Computed values

monoclinic ZrO2 (P2_1/c), technetium substituting for zirconium, charge -3, spin 1, about C1 symmetry, nucleus: O with 3 Zr at 2.06 to 2.14 Å, 3.06 Å from the atom with the most spin
functional: hybrid DFT (HSE06)
remark: this charge is never the stable one; the ground state is unsure
principal component of A(¹⁷O) with the smallest absolute value: -1.83 MHz
principal component of A(¹⁷O) with the second-largest magnitude: -2.00 MHz
¹⁷O HFC principal value Aii (greatest in magnitude): -3.90 MHz
core-polarization contribution to the ¹⁷O isotropic hyperfine coupling constant: 0.28 MHz

amorphous SiO2 with 4.1 OH groups/nm², C atom (in a molecule with no bond to the surface; bonded to H, 2 C and Ru; C-C 1.43 to 1.52 Å, C-Ru 2.18 Å; one of 4 alike) of intact adsorbed (benzene)(1,3-cyclohexadiene)ruthenium, surface concentration Γ = 0.69 nm⁻²
functional: r2SCAN ΔSCF on r2SCAN+rVV10 geometries
remark: not checked against measurements; one small patch, and a learned potential made the glass; the surface is metastable, as it has a lower form
core-level C 1s binding-energy shift (relative to C bonded to H, 2 C and Ru in gaseous Ru(C6H6)(chd), a mean over 4 such atoms): -0.14 eV
initial-state part of the C 1s shift (relative to C bonded to H, 2 C and Ru in gaseous Ru(C6H6)(chd), a mean over 4 such atoms): 0.53 eV
final-state (screening) part of the C 1s shift (relative to C bonded to H, 2 C and Ru in gaseous Ru(C6H6)(chd), a mean over 4 such atoms): -0.67 eV

As2Se3 with an amorphous structure, one H2 molecule, at the migration bottleneck of one glass model, centred 1.52 Å from the nearest atom before gas insertion, tightest contact 2.63 Å from guest H to host Se
functional: r2SCAN+rVV10
remark: a learned potential made the glass
hop length d over the migration barrier: 3.0 Å
max. net displacement of a matrix atom in the diffusion jump: 1.1 Å
hopping barrier for that one jump from its shallower minimum, using coarser settings: 0.11 eV
barrier height of that single hop above the lower of its two minima, at coarser numerical settings: 0.13 eV

bixbyite Y2O3, silicon substituting for yttrium paired with silicon substituting for yttrium, charge +1, spin 1/2, on the Y site with 6 O at a mean 2.28 Å and the Y site with 6 O at a mean 2.28 Å, about C1 symmetry, nucleus: Si with 4 O at 1.65 to 1.70 Å, part of the defect, 3.63 Å from the atom with the most spin
functional: hybrid DFT (HSE06)
remark: this charge is never the stable one; the isotropic part lacks core polarization
²⁹Si a_iso: -1.83 MHz
²⁹Si anisotropic hyperfine parameter b (with A∥ = a + 2b): -0.16 MHz

ordered Hf0.5Zr0.5O2 (Pc), gallium substituting for hafnium paired with an oxygen vacancy defect, O site, 2 Hf + 1 Zr neighbours at a mean 2.11 Å, net moment 0 μB at charge -1 and 1 μB at charge -2
functional: DD-r2SCAN
E(−/2−) - E_VBM: 5.50 eV
E_CBM - E(−/2−): 0.83 eV

reaction AlH3(N(CH3)3)* → AlH2(N(CH3)3)* + H* on Mo(110) precovered with 2.3 (Cp) per nm², supercell area of 1.75 nm²
functional: harmonic transition-state theory on r2SCAN+rVV10//rev-vdW-DF2
remark: the same calculation in rev-vdW-DF2 missed its lab check on clean surfaces' barriers; may be too fast, as any rise to the separated fragments isn't counted
log10 of the reactive sticking probability at 300 °C, assuming no blocking by the layer: 0.0

rhombohedral perovskite LaAlO3, silver interstitial defect
functional: DFT (r2SCAN)
remark: the guest may have taken a host atom's site
Bader charge of the Ag atom in charge state -1: -0.55 e

rearranged form of bare monoclinic HfO2(001), then modified (added HCl: 5.7 per nm²), recoil ejection of HfCl2 from the surface, single trajectory, E_recoil = 10.75 eV, HfCl2 with its bridging ligands kicked collectively along the outward normal, 5 Hf–O + 1 Cl–Hf bonds to the surface, Hf depth 2.20 Å below the top atom, cell area 1.06 nm², 0 K, leaving fragment = kicked atoms + ligands still attached − any lost
functional: r2SCAN molecular dynamics
remark: may be off, as the trajectory didn't conserve energy well
magnetic moment within the departing fragment's atomic spheres at 19.3 fs: 0.00 μ_B
magnetic moment within the departing fragment's atomic spheres at 38.8 fs: 0.00 μ_B
magnetic moment within the departing fragment's atomic spheres at 62.8 fs: 0.00 μ_B
magnetic moment within the departing fragment's atomic spheres at 92.03 fs: 0.00 μ_B
magnetic moment within the departing fragment's atomic spheres at 130.54 fs: 0.00 μ_B
magnetic moment within the departing fragment's atomic spheres at 196.28 fs: 0.00 μ_B